Calculated properties

Task: estimate the rev-vdW-DF2 result for SiH3CH3(a) → SiH2CH3(a) + H(a) on NiSi(111)-Ni/Si (remark: not checked against measurements).
Answer: reaction energy (each species adsorbed separately) -1.20 eV

Task: estimate the rev-vdW-DF2 result for the dissociation of adsorbed CH3CH2C into adsorbed CH3CHC and H on Mo(110) (remark: not checked against measurements).
Answer: reaction energy (each species adsorbed separately) -0.18 eV

Task: estimate the RPBE//rev-vdW-DF2 result for the elementary step Al(CH3CH(CH2)CH3)Br2* ⟶ AlBr2* + CH3CH(CH2)CH3* on Al/Sc-terminated Al3Sc(111) (remark: this method puts whole depositions too far uphill).
Answer: reaction energy (each species adsorbed separately) 0.32 eV

Q: What does optB88-vdW//rev-vdW-DF2 give for the reaction TaNCl* → TaN* + Cl* on N-terminated ε-TaN(10-11) (remark: this method puts whole depositions too far uphill)?
A: The reaction energy (each species adsorbed separately) is 0.07 eV.

Task: estimate the HSE06-D3(BJ)//r²SCAN+rVV10 result for the reaction Cl* + B2H6 → H* + B2H5Cl on Cl-terminated Si0.5Ge0.5(100)-(2×1) (one Cl per dimer atom) (1.22 nm² supercell) (remark: not checked against measurements; one random arrangement of the alloy).
Answer: reaction energy (from the separated reactants to the adsorbed products) 0.18 eV, reaction energy (from the separated reactants to the separated products) 0.30 eV and desorption energy of the gaseous product 0.13 eV

Q: What does optB88-vdW//rev-vdW-DF2 give for SiH* + * → H* + Si* on Co(0001), with * a surface site (remark: not checked against measurements)?
A: The reaction energy (each species adsorbed separately) is -0.11 eV.

Task: estimate the rev-vdW-DF2 result for dissociation of adsorbed SiO into O* and Si* on Ru(0001) at a Si precoverage of 15.7 nm⁻² (surface cell area 1.02 nm²) (remark: not checked against measurements; the layer is metastable).
Answer: reaction energy (each species adsorbed separately) 0.27 eV

Q: What does optB88-vdW//rev-vdW-DF2 give for the reaction Ta(CH3)3Cl* + AlH(CH3)2Cl* → TaH(CH3)3Cl* + Al(CH3)2Cl* on Al-terminated Al3Ta(110) (remark: this method puts whole depositions too far uphill)?
A: The reaction energy (each species adsorbed separately) is -0.01 eV.

Q: What does optB88-vdW//rev-vdW-DF2 give for MeC(NMe)2* + CH3CH2OH* → MeC(NMe)(NHMe)* + CH3CH2O* on Cu(111) (HMe-amd: N,N'-dimethylacetamidine, Me-amd: N,N'-dimethylacetamidinate) (remark: not checked against measurements)?
A: The reaction energy (each species adsorbed separately) is -0.12 eV.

Q: What does rev-vdW-DF2 give for the dissociation of adsorbed AlHCl2 into adsorbed AlCl2 and H on Rh(111) (remark: this method puts whole depositions too far uphill)?
A: The reaction energy (each species adsorbed separately) is -0.04 eV.

Task: estimate the r²SCAN+rVV10 result for the reaction PHC(CH3)3* → PC(CH3)3* + H* (decomposition of an adsorbed fragment; the group's H moves to a surface Si atom that is three or more bonds from its site, and its P atom bonds to a surface Si atom that is two bonds from its site) at the two atoms of one dimer (Si-PHC(CH3)3 and Si-H) on otherwise clean Si(001)-2×1 (2.36 nm² cell) (remark: not checked against measurements).
Answer: reaction energy -0.37 eV and reaction energy (to the product, at the best site found) -0.67 eV

Task: estimate the r²SCAN+rVV10//rev-vdW-DF2 result for the reaction CO* → C* + O* on Al/Ni-terminated NiAl(110) precovered with 8.5 CO per nm² (surface cell area 0.94 nm²) (remark: not checked against measurements; the surface itself rearranges).
Answer: reaction energy (each species adsorbed separately) 0.00 eV

Q: What does RPBE//rev-vdW-DF2 give for the reaction CH2CH* → CH2C* + H* on W(110) (remark: not checked against measurements)?
A: The reaction energy (each species adsorbed separately) is -0.21 eV.

Task: estimate the r²SCAN+rVV10//rev-vdW-DF2 result for the reaction CH3C(CH2)NCHC* → CH3C(CH)NCHC* + H* on Si-terminated CoSi2(111) (remark: not checked against measurements).
Answer: reaction energy (each species adsorbed separately) -0.43 eV

Task: estimate the RPBE//rev-vdW-DF2 result for splitting of chemisorbed SiI2OCH(CH3)2 into adsorbed SiIOCH(CH3)2 and an iodine adatom on Si-terminated C54-type TiSi2(111) (remark: not checked against measurements).
Answer: reaction energy (each species adsorbed separately) -0.22 eV

Task: estimate the optB88-vdW//rev-vdW-DF2 result for the reaction Mo(CO)* → Mo* + CO* on Si-terminated hexagonal MoSi2(10-11) (remark: this method puts whole depositions too far uphill).
Answer: reaction energy (each species adsorbed separately) 0.20 eV

Task: estimate the rev-vdW-DF2//r²SCAN+rVV10 result for the reaction O-H* + Hf(NMe2)4 → O-Hf(NMe2)3* + HNMe2 (Hf(NMe2)4 = tetrakis(dimethylamido)hafnium) at a full inhibitor layer of acetic acid (bound by AcOH + OH* → C2H3O2* + H2O; 3.8 per nm²), less one molecule per cell, on amorphous-like RuO2 layer on Ru(0001) with 3.8 surface OH per nm² (modelling Ru's native oxide) (1.57 nm² supercell) (remark: not checked against measurements; its electronic state is in doubt; one patch of a glass that a learned potential made; other bonds change too; the reference layer relaxed to a lower form).
Answer: reaction energy (from the separated reactants to the adsorbed products) -1.85 eV and reaction energy (from the separated reactants to the separated products) -2.17 eV

Q: What does rev-vdW-DF2//r²SCAN+rVV10 give for the reaction RuCpEt(CO)2 → Ru(C5H5)(CO)2* + Et* (RuCpEt(CO)2 = dicarbonyl(cyclopentadienyl)(ethyl)ruthenium) on Cu2O(100) slab with 5.6 bridge-bonded OH per nm² (native Cu oxide model) (1.43 nm² supercell) (remark: not checked against measurements; the path runs on past a lower product)?
A: The reaction energy (from the separated reactants to the adsorbed products) is 0.63 eV.

Q: What does HSE06-D3(BJ)//r²SCAN+rVV10 give for the reaction [C6H4N3]* + Hf(NMe2)4 → NMe2* + [C6H4N3]Hf(NMe2)3 (Hf(NMe2)4 = tetrakis(dimethylamido)hafnium) at a full inhibitor layer of benzotriazole (bound by benzotriazole + OH* → C6H4N3* + H2O; 2.1 per nm²), less one molecule per cell, on a-SiO2 with a surface OH coverage of 4.1 per nm² (1.45 nm² supercell) (remark: not checked against measurements; one patch of a glass that a learned potential made; the reference layer relaxed to a lower form; the slab has a lower form)?
A: The reaction energy (from the separated reactants to the adsorbed products) is -1.84 eV and the reaction energy (from the separated reactants to the separated products) is -0.30 eV.

Q: What does r²SCAN+rVV10 give for the reaction MoF6 → MoF5* + F* at a full inhibitor layer of bis(dimethylamino)dimethylsilane (bound by SiMe2(NMe2)2 → SiC4H12N* + C2H6N*; 1.1 per nm²), less one molecule per cell, on bare TiN(100) (1.78 nm² cell) (remark: not checked against measurements)?
A: The reaction energy (from the separated reactants to the adsorbed products) is -7.47 eV.

Q: What does rev-vdW-DF2 give for the reaction Al(CH3)2Cl* → Al(CH3)2* + Cl* on Al-terminated θ-CuAl2(001) precovered with 10.9 N per nm² (1.46 nm² cell) (remark: this method puts whole depositions too far uphill; the surface itself rearranges; may include a further rebuilding of the surface)?
A: The reaction energy (each species adsorbed separately) is 0.74 eV.

Q: What does r²SCAN on r²SCAN+rVV10 geometries give for the reaction Si-Si + H2O → Si-OH + H-Si of one molecule with one Si-Si bond in Si-rich a-SiN:H with 13 at.% H (Si52N56H16 model) (single reaction site chosen for low ETS, 2.26 Å bond, first shell of attacked Si: 3 N and 1 Si, of leaving Si: 3 N and 1 Si, θ at the leaving atom = 96°, 109° and 122° relative to the bond) (remark: the same calculation in r2SCAN+rVV10 missed its lab check on reaction energies; the glass is a bond-switching model)?
A: The reaction energy (from the free gas and the empty glass, negative if favourable) is -1.11 eV.

Task: estimate the r²SCAN+rVV10 result for the reaction O-H* + Hf(NO3)4 → O-Hf(NO3)3* + HNO3 on amorphous MoO3 with 4.1 OH per nm² (a model of molybdenum's native oxide) (1.46 nm² cell) (remark: not checked against measurements; a structure isn't fully relaxed; one patch of a glass that a learned potential made).
Answer: reaction energy (from the separated reactants to the separated products) -0.55 eV

Task: estimate the rev-vdW-DF2//r²SCAN+rVV10 result for the reaction O-H* + Hf(NEtMe)4 → O-Hf(NEtMe)3* + HNEtMe (Hf(NEtMe)4 = tetrakis(ethylmethylamido)hafnium) at a full inhibitor layer of butanethiol (bound by BuSH + OH* → C4H9S* + H2O; 3.3 per nm²) on a-HfO2 with a surface OH coverage of 6.7 per nm² (1.19 nm² supercell) (remark: not checked against measurements; a surface atom is drawn up, over an unknown barrier; one patch of a glass that a learned potential made; the separated products may be too high).
Answer: reaction energy (from the separated reactants to the separated products) -0.22 eV

Task: estimate the rev-vdW-DF2 result for the reaction cyclo[C(CH3)(SiCl)CHCHCHCH]* → (MeCp)* + SiCl* on Si-terminated PtSi(011) (axes b < a < c) (remark: not checked against measurements; the surface itself rearranges).
Answer: reaction energy (each species adsorbed separately) 0.03 eV

Q: What does HSE06-D3(BJ)//r²SCAN+rVV10 give for the reaction hexyne → C6H9* + H* (by C-H scission; hexyne = 3-hexyne) on a-WO3 with 4.1 OH/nm² (W native oxide model) (1.46 nm² supercell) (remark: not checked against measurements; one patch of a glass that a learned potential made)?
A: The reaction energy (from the separated reactants to the adsorbed products) is 0.32 eV.

Task: estimate the optB88-vdW//r²SCAN+rVV10 result for the reaction O-[C6H11]* + MoCl5 → O-MoCl4* + [C6H11]Cl at a full inhibitor layer of 3-hexyne (bound by hexyne + H* → C6H11*; 2.7 per nm²), less one molecule per cell, on a-TiO2 with a surface OH coverage of 4.1 per nm² (1.46 nm² supercell) (remark: not checked against measurements; one patch of a glass that a learned potential made; the separated products may be too high).
Answer: reaction energy (from the separated reactants to the separated products) -0.39 eV

Q: What does RPBE//rev-vdW-DF2 give for the reaction SiF3CH3* → SiF2CH3* + F* on Si-terminated NiSi2(111) (remark: not checked against measurements)?
A: The reaction energy (each species adsorbed separately) is -0.25 eV.

Q: What does r²SCAN+rVV10//rev-vdW-DF2 give for the dissociation of adsorbed CH3CH2CH2 into adsorbed CH3CH2CH and H on Ir(211) (remark: not checked against measurements)?
A: The reaction energy (each species adsorbed separately) is -0.54 eV.

Task: estimate the r²SCAN+rVV10 result for the reaction N-H* + HfCl4 → N-HfCl3* + HCl (first ligand exchange) on amorphous Si3N4 with 4.3 NH2 and 4.3 NH per nm² (1.16 nm² surface cell) (remark: not checked against measurements; its edge-sharing tetrahedra may be unusually reactive; one patch of a glass that a learned potential made).
Answer: reaction energy (from the separated reactants to the separated products) -0.58 eV, reaction energy (from the separated reactants to the adsorbed products, before desorption) -0.99 eV and desorption energy of the gaseous product 0.41 eV

Q: What does rev-vdW-DF2 give for the H-loss step CHCHC* → CHCC* + H* on the ScSi(010) slab (Sc/Si-terminated, bulk cell edges c < a < b) (remark: not checked against measurements; the program warned about an electronic state)?
A: The reaction energy (each species adsorbed separately) is 0.42 eV.

Task: estimate the RPBE//rev-vdW-DF2 result for the elementary step CH3CHO* + * → CH3CO* + H* on RuAl(100) with Al termination (remark: not checked against measurements).
Answer: reaction energy (each species adsorbed separately) 0.26 eV